Computed values

r2SCAN+rVV10 run on Ca4Bi2Te (space group I-42d) finished: slope of Eg versus pressure = -31.1 meV/GPa, calculated volume deformation potential of the band gap aV = 1.23 eV, bulk modulus = 39.4 GPa
DFT (r2SCAN) run on CaMg14Sn (space group Amm2) finished: volume per atom = 23.5 Å³ per atom
DFT (r2SCAN) run on Ag2CdF4 (space group Cmmm) finished: electron effective mass along the c axis = 0.48 m₀, me* along b = 0.49 m₀, effective mass of electrons along the crystallographic a axis = 0.53 m₀
DFT (r2SCAN) run on monoclinic Ag1 Au2 Ba2 (space group C2/m, No. 12) finished: C_abs/V of a small sphere in water (400–700 nm) = 35 μm²/μm³, C_abs/V of a small sphere in water (700–1350 nm) = 8.0 μm²/μm³